Calculated properties

With linear response in r2SCAN, we obtain for SrCaZn3 [Cmcm, orthorhombic] an electron-phonon coupling strength of 0.51.
With HSE06 with spin-orbit coupling where it matters, at 300 K, we obtain for Rb3BP2 [C2/c, monoclinic] a hole density-of-states effective mass (HSE06) of 3.33 m₀.
Calculations on Cu5Zn2Ge [I4/mmm] with r²SCAN yield an average volume per atom of 12 Å^3/atom.
With GGA-PBEsol, we obtain for the (210) surface of ZrNbN [P4/nmm] an E_vac − E_F of 3.4 eV.
Calculations on Ba4AsSBr2 [P2/m, monoclinic] with r2SCAN+rVV10 yield an average volume per atom of 36 Å^3/atom.
With G0W0 with spin-orbit coupling, we obtain for Ag2CdSiTe2Se2 [C2, monoclinic] a calculated E_gap of 1.3 eV.
With r2SCAN+rVV10, we obtain for β-VO(SO4) [Pnma, orthorhombic] a G-modulus of 47 GPa and a Young's modulus of 114 GPa.
With optB86b-vdW, we obtain for ScSe3 [Cmcm, orthorhombic] an E_form of -1.1 eV atom⁻¹.
With r2SCAN+DMFT at 600 K with a fixed double counting, we obtain for Fe4Ni5 [I4/mmm, tetragonal] (double counting: fixed, bands: r2scan, kelvin: 600) a sensitivity of the electrical resistivity to a factor-of-ten decrease in the assumed scattering rate of 8 %, a paramagnetic PF (DMFT, 600 K) of 0.2 μW/(cm K²) and a κ_e(600 K) from paramagnetic DMFT of 18.8 W m⁻¹ K⁻¹.
With r2SCANh, we obtain for Bi12HfO20 [I23] an ε_∞ of 5.37, a lowest zone-centre optical mode frequency of 40 cm^-1 and a highest zone-centre vibrational frequency including the LO shift of 705 cm^-1.
With HSE06 with independent particles, we obtain for Cu2MgIn2S5 [Cm, monoclinic] an ion-clamped IPA dielectric constant computed on HSE06 bands of 5.59 and an absorption coefficient α at λ = 248 nm from the HSE06 band structure of 35.65 per μm.
With HSE, we obtain for ZrTe4 [P4/mcc, tetragonal] a phonon mean-free-path at a normalised accumulated thermal conductivity of 0.5 at room temperature (Peierls–Boltzmann equation, HSE06) of 58.0 nm and a proportion of heat-carrying phonon scattering due to 4-phonon interactions at room temperature (Peierls-Boltzmann equation, HSE06 hybrid functional) of 3.3 %.
With r²SCAN, we obtain for a (210)-oriented Mg3ZnO4 surface [Pm-3m, cubic] a surface energy of 1.7 J/m2.
With GGA-PBEsol, we obtain for W2Fe3P [P6_3/mmc, hexagonal] a bulk modulus of 293 GPa.
With HSEsol, we obtain for Mg4CdTe5 [P3m1, trigonal] a calculated min. direct gap of 2.42 eV, a calculated E_g (with SOC) of 2.13 eV, a theoretical density of 4.23 g/cm³ and an energy above the lowest-energy combination of other phases of 1 meV/atom.
Calculations on K2Ti2O5 [C2/m] with r²SCAN yield a bulk modulus of 69 GPa.
With Boltzmann equation in the hybrid HSE06, we obtain for CaZrGe2O7 [C2] a mean relative phonon linewidth at room temperature (HSE06) of 10.8 %.
Calculations on BaGdCo2O5 [P4/mmm, tetragonal] with r2SCAN, with independent particles yield an optical constant k of the film at 193 nm of 0.59, a real part of the film's complex refractive index at 193 nm of 2.10 and an absorber thickness for OD = 3 at λ = 193 nm of 178 nm.
Calculations on YPdF6 [P-1, triclinic] with HSE yield a calculated min. direct gap of 2.85 eV.
With r²SCAN, we obtain for Sc3PdGa3 [Cmcm] a G-modulus of 38 GPa and a Young's modulus of 100 GPa.
With r2SCAN+rVV10, we obtain for the (001) surface of Li2CuSn2 [I41/amd] an E_vac − E_F of 3.5 eV.
Calculations on Mn3Sn2 [Pnma, orthorhombic] with r2SCAN+DMFT at 600 K with a fixed double counting, paramagnetic, with an assumed rate for phonons yield a DMFT-calculated specific electrical resistance at 600 K of 237 μΩ·cm and a Seebeck coefficient S at T = 600 K from dynamical mean-field theory of 4.4 μV/K.
Calculations on GeTe2 [P-3m1, trigonal] with r2SCAN+D4 yield a G-modulus of 10 GPa and a Young's modulus of 28 GPa.
With r²SCAN, we obtain for Na4CdO3 [Cc, monoclinic] a G-modulus of 21 GPa and a Young's modulus of 56 GPa.